Within rVV10, tetragonal Hf3Se2 (hafnium selenide) in No. 139 is found to have a minimum optical phonon frequency ω_min at the Γ point (imaginary modes negative) of 70.04 1/cm. Within hybrid DFT (HSE06), tetragonal intermetallic PdPt3Zn4 in No. 123 (on the lattice of PdAu3Zn4) is found to have a minimum optical phonon frequency ω_min at the Γ point (imaginary modes negative) of 50.39 1/cm.